Simulation summary

a (11$\bar{2}$0)-oriented CSc$_{3}$ surface in No. 166 (8.2 Å film) was studied in r2SCAN+rVV10, where its work function equals 3.19 eV. a (10$\bar{1}$0)-oriented PRhTi surface in No. 189 (10.8 Å film) was studied in r2SCAN, where its work function equals 3.69 eV.